compound  space group  case  functional  remark  result
hydrogen-passivated Si₀.₅Ge₀.₅(100)-2×1 surface with a single H bonded to every dimer atom  -  etch step (*Ge)(*GeH)(*Si)Si(OH) + H2O(g) + H2O(g) → (*Ge)(*Si)Si(OH)2 + *GeH2 + H2O(g) (H2O breaking the Si-Ge dimer bond, with a second H2O as the proton's relay), target Si bound before the step to O at 1.66 Å, another Si at 2.36 Å and two Ge neighbours at 2.40 and 2.46 Å, 2.46 Å bond severed, in-plane cell area 1.22 nm²  HSE06-D3(BJ)//r2SCAN+rVV10  its k-points omit Γ, so the gap may be too wide; one random arrangement of the alloy; the saddle may be that of another motion  theoretical thin-slab energy gap at the reaction saddle point, taking surface states into account 2.03 eV
non-crystalline Ga-Zn oxide of metal composition Ga:Zn = 1:5  -  O atom (of a hydroxyl; neighbours Zn at 1.92 Å (which has 4 O), Zn at 2.08 Å (5 O), Zn at 2.09 Å (4 O); H at 1.003 Å; 1.0 Å from the defect) at interstitial H (charge +1; as a hydroxyl; nearest metals Zn at 2.5 Å, Zn at 2.6 Å, Zn at 2.6 Å, Zn at 2.7 Å and Zn at 2.7 Å)  LAK ΔSCF on r2SCAN geometries  a learned potential made the glass; includes a lasting rearrangement of the glass; without the cell's charged background, about 0.2 eV higher per unit of positive charge  O 1s core-level binding energy shift relative to the O average in the defect-free film 1.53 eV
gas-phase dissociation CoCp(SMe2) → CoCp + Me2S  -  -  r2SCAN-D4//ωB97X-D3(BJ)  not checked against measurements  dissociation energy at 0 K 1.72 eV
corundum (Al₂O₃)  -  complex of aluminum-site lanthanum and aluminum-site lanthanum, charge -1, spin 1/2, about C1 symmetry, nucleus: Al with 6 O at 1.80 to 2.06 Å, 3.39 Å from the atom with the most spin  PBEsol on HSE06 geometries  the isotropic part lacks core polarization  isotropic hyperfine parameter a for ²⁷Al 56.2 MHz; ²⁷Al dipolar hyperfine coupling b (A∥ = a_iso + 2b) 0.76 MHz
gas-phase TaClBr₄ fragmenting into TaClBr₃ and atomic bromine  -  -  CCSD(T)//ωB97X-D3(BJ)  not checked against measurements  dissociation energy at 0 K 2.83 eV
bare Co(0001)  -  ordered monolayer of the thiol C18H38S (R-SH → RS* + ½ H2, R = octadecyl), 4.76 molecules per nm², 1 per cell  rev-vdW-DF2  this kind of calculation missed its lab check; such tilts were far too large  tilt angle of the tails relative to the surface normal 38 °
reaction Mo(Cp)* → Mo(cyclo[CCHCHCHCH])* + H* on Si-terminated Mo5Si3(110)  -  -  rev-vdW-DF2  this method puts whole depositions too far uphill  reaction energy with each species adsorbed separately 0.58 eV
alpha-quartz SiO2  P3221  Sn on Si's site next to Zr on Si's site, charge +1, spin 1/2, about C1 symmetry, nucleus: Si with 4 O at 1.60 to 1.61 Å, 3.38 Å from the atom with the most spin  HSE06 hybrid DFT  the isotropic part lacks core polarization  smallest-magnitude principal value of the ²⁹Si hyperfine tensor 0.47 MHz; intermediate-magnitude principal value of the ²⁹Si hyperfine tensor 1.57 MHz; largest-magnitude principal value of the ²⁹Si hyperfine tensor 1.71 MHz
the reaction CH3CH(CH3)OH* → CH3CH(CH2)OH* + H* on Mo(110) precovered with 2.3 acac per nm²  -  1.75 nm² cell, acac: acetylacetonate  RPBE//rev-vdW-DF2  the layer has a lower arrangement that the search missed; the reactant is unbound in this method, so this means little  forward activation barrier from the adsorbed reactant 0.96 eV
regular Si-Si bond with added H and OH near the interface of SiO2 on Si0.5Ge0.5(001) strained to Si  -  Si₀.₅Ge₀.₅ side of interface 1, d = 1.6 Å  HSE06 hybrid DFT  one site in one model; a lower structure may be missing; its depth differs with its charge; not checked against measurements  binding energy (positive if bound) relative to a free H atom and a free OH radical (charge 0 before and after) 5.32 eV; binding energy (positive if bound) relative to a free H atom and a free OH radical (Fermi level at the VBM of Si0.5Ge0.5) 5.32 eV; binding energy (positive if bound) relative to a free H atom and a free OH radical (Fermi level at mid-gap of Si0.5Ge0.5) 5.32 eV; binding energy (positive if bound) relative to a free H atom and a free OH radical (Fermi level at the CBM of Si0.5Ge0.5) 5.32 eV
the gas-phase dissociation S(NMe2)2 → S(NMe2) + NMe2  -  -  B2GP-PLYP-D3(BJ)//ωB97X-D3(BJ)  not checked against measurements  dissociation energy at 0 K 2.00 eV
amorphous In-Zn oxide (In:Zn = 1:3)  -  O atom (bonded to 1 In and 3 Zn; 3.63 Å from the defect) at interstitial H (charge +1; as a hydroxyl; nearest metals Zn at 2.2 Å, Zn at 2.5 Å, In at 2.7 Å, In at 2.8 Å and Zn at 2.8 Å)  r2SCAN meta-GGA  such values missed their lab check; a learned potential made the glass  ¹⁷O quadrupole coupling constant (C_Q) 3.59 MHz; η (EFG) 0.12